Q: What does DFT (r2SCAN) give for the (101) surface plane of ScIrGe (scandium iridium germanide) in Pnma, #62 (ScGe termination above Sc)?
A: The shift of the outer Sc atoms toward the vacuum, relative to the slab midplane is -0.21 Å and the shift of the outer Ge atoms toward the vacuum, relative to the slab midplane is 0.03 Å.